Calculated properties

Crystal	Space group	Theory	Volume per atom [A^3/atom]
Ag2CuSn	Pmmm	PBEsol	16.8